When the neutral O self-interstitial (O_i) in Ag1 Cs1 O1 (space group I4/mmm, #139) (pure-element reservoirs, 36-atom supercell) is calculated with HSE06 (remark: doubtful: it includes the strain energy of another functional's geometry), the ΔE_f is 0.99 eV.
When a neutral Ni vacancy (V_Ni) (12-fold site) in C1 In2 Ni6 (space group P4/mmm, #123) (pure-element reservoirs, 36-atom supercell) is calculated with MS1 (remark: doubtful: it includes the strain energy of another functional's geometry), the ΔE_f is 0.59 eV.
When a neutral Ge-on-Na antisite (Ge_Na) (site 1 of 2) in Cd1 Ge1 Na2 O4 (space group I-4, #82) (pure-element reservoirs, 40-atom supercell) is calculated with MS1 (remark: doubtful: it includes the strain energy of another functional's geometry), the ΔE_f is 3.81 eV.
We ran HSE06 on a neutral vanadium vacancy (Vac_V) (site 1 of 2) in Mo5 N8 V3 (space group P2/m, #10) (pure-element reservoirs, 32-atom supercell) (remark: doubtful: it includes the strain energy of another functional's geometry) and found that its ΔE_f is 1.21 eV.
When a neutral Pt vacancy (V_Pt) in La1 P2 Pt2 Sr1 (space group P-3m1, #164) (pure-element reservoirs, 24-atom supercell) is calculated with HSE06 (remark: doubtful: it includes the strain energy of another functional's geometry), the ΔE_f is 1.74 eV.
We ran HSE06 on a neutral P-on-Sb antisite in GaAlPSb (space group P2/m) (32-atom cell, from the pure elements) (remark: doubtful: it includes the strain energy of another functional's geometry) and found that its ΔE_f is -0.93 eV.
When a neutral Te-on-Ni antisite (Te_Ni) (8-fold site) in Ni2 Te3 V1 (space group P2_1/m, #11) (pure-element reservoirs, 24-atom supercell) is calculated with rVV10, the ΔE_f is 2.29 eV.
When a neutral Sb vacancy (V_Sb) (site 3 of 4) in Fe1 Ni1 Sb6 (space group C2/m, #12) (pure-element reservoirs, 32-atom supercell) is calculated with SG4 (remark: doubtful: it includes the strain energy of another functional's geometry), the ΔE_f is 3.15 eV.